CdZnS2 (space group R3m), (11-20) surface, 9.9 Å film
functional: Stillinger-Weber (force field)
surface energy σ: 1.0 J/m²

tetragonal MnRbSb (100) (space group No. 129), 4.6 Å film
functional: DFT-PBEsol
remark: not the ground state
surface energy σ: 0.4 J/m²

tetragonal LuNi2B2C (lutetium nickel borocarbide) (space group No. 139), (100) surface, 3.4 Å film
functional: DFT-r2SCAN
remark: doubtful: it includes the strain energy of another functional's geometry
surface energy σ: 2.4 J/m²

orthorhombic O4RuW (100) (space group No. 65), 13.5 Å film
functional: PET-MAD-S 1.6 (machine-learned potential)
surface energy σ: 1.5 J/m²

HfZr2N3 (space group Immm), (001) surface, 9.6 Å film
functional: DFT-PBE
remark: doubtful: it includes the strain energy of another functional's geometry
surface energy σ: 2.5 J/m²

alpha-PbO2-type tin(IV) oxide (001), 13.1 Å film
functional: LAK
remark: doubtful: it includes the strain energy of another functional's geometry
surface energy σ: 1.8 J/m²

monoclinic ordered Hf0.5Ti0.5O2 (001) (space group No. 4), 5.0 Å film
functional: SevenNet-l3i5 (machine-learned potential)
surface energy σ: 2.0 J/m²

orthorhombic LiSbSn (100) (space group No. 36), 4.3 Å film
functional: DFT-PBE
remark: doubtful: it includes the strain energy of another functional's geometry
surface energy σ: 0.4 J/m²

monoclinic O3SSc4Se2 (100) (space group No. 5), 4.4 Å film
functional: MACE-MPA-0 (machine-learned potential)
surface energy σ: 0.3 J/m²

hexagonal CoCu (11-20) (space group No. 187), 6.2 Å film
functional: MEAM (force field)
surface energy σ: 1.7 J/m²

orthorhombic B2CoMnNi2 (110) (space group No. 42), 7.2 Å film
functional: PW91
remark: doubtful: it includes the strain energy of another functional's geometry
surface energy σ: 2.5 J/m²

orthorhombic AlAsPdTi (100) (space group No. 31), 3.6 Å film
functional: DFT (LDA)
remark: doubtful: it includes the strain energy of another functional's geometry
surface energy σ: 1.4 J/m²

rhombohedral As2BeGe (11-20) (space group No. 160), 9.7 Å film
functional: optB88-vdW
remark: doubtful: it includes the strain energy of another functional's geometry
surface energy σ: 0.9 J/m²

cubic Be3Mn (111) (space group No. 221), 5.6 Å film
functional: DFT-PBEsol
surface energy σ: 2.8 J/m²

W2MoSi6 (space group C222), (001) surface, 19.8 Å film
functional: PET-OMat-S (machine-learned potential)
surface energy σ: 1.6 J/m²

rhombohedral ordered ZnS0.5Se0.5 (11-20) (space group No. 160), 7.8 Å film
functional: DFT (LDA)
remark: doubtful: it includes the strain energy of another functional's geometry
surface energy σ: 0.6 J/m²

cubic W (wolfram) (space group No. 229), (110) surface, 4.5 Å film
functional: DFT (LDA)
remark: doubtful: it includes the strain energy of another functional's geometry
surface energy σ: 3.5 J/m²
lab value: W (Im-3m): mean surface energy = 2.9 J/m² (crystal-vapour)

tetragonal AsBeLi (100) (space group No. 129), 7.5 Å film
functional: MACE-MPA-0 (machine-learned potential)
surface energy σ: 0.6 J/m²

rock-salt ScN (space group Fm-3m), (110) surface, 9.6 Å film
functional: BLYP
surface energy σ: 2.3 J/m²

fluorite-type strontium difluoride (311), 10.4 Å film
functional: PET-MAD-S 1.6 (machine-learned potential)
surface energy σ: 1.0 J/m²
lab value: SrF2 (fluorite, Fm-3m): surface energy = 0.356 J/m² (controlled cleavage)

Ti2GaSeS2 (space group C2), (100) surface, 10.6 Å film
functional: MACE-MPA-0 (machine-learned potential)
surface energy σ: 0.0 J/m²

TiSi (space group Cmmm), (100) surface, 7.3 Å film
functional: DFT-PBE
surface energy σ: 1.6 J/m²

cubic AlNbNi2 (110) (space group No. 225), 8.4 Å film
functional: DFT-r2SCAN
surface energy σ: 2.1 J/m²

rock-salt CaTe (space group Fm-3m), (110) surface, 6.7 Å film
functional: revPBE
remark: doubtful: it includes the strain energy of another functional's geometry
surface energy σ: 0.6 J/m²

AuAg (space group R-3m), (10-10) surface, 5.1 Å film
functional: EAM (force field)
surface energy σ: 1.0 J/m²

tetragonal Cs2NiO2 (110) (space group No. 139), 12.3 Å film
functional: PBE+U
remark: doubtful: it includes the strain energy of another functional's geometry
surface energy σ: 0.2 J/m²

B2 W0.5Mo0.5 (110), 11.1 Å film
functional: DFT-PBEsol
surface energy σ: 3.4 J/m²

monoclinic AgAl5Cu4 (010) (space group No. 8), 4.1 Å film
functional: DFT-PBEsol
surface energy σ: 1.3 J/m²

trigonal Cd2MgO6Zn3 (10-10) (space group No. 157), 15.3 Å film
functional: DFT-PBE
surface energy σ: 0.7 J/m²

TiO2 (space group Pnma), (001) surface, 13.6 Å film
functional: DFT-PBE
surface energy σ: 0.7 J/m²
lab value: TiO2 (rutile, P42/mnm): mean surface energy = 2.2 J/m² (surface enthalpy)

Ru3Ga (space group P63/mmc), (0001) surface, 8.6 Å film
functional: DFT-PBEsol
surface energy σ: 1.9 J/m²

face-centered cubic palladium (111), 8.9 Å film
functional: DFT-PBEsol
surface energy σ: 1.7 J/m²
lab value: Pd (fcc, Fm-3m): mean surface energy = 2.1 J/m²